Calculated properties

monoclinic AlSc2N3 (C2/m, No. 12) was studied in DFT (LDA) (remark: doubtful: it includes the strain energy of another functional's geometry), where its enthalpy of formation equals -2.0 eV/atom.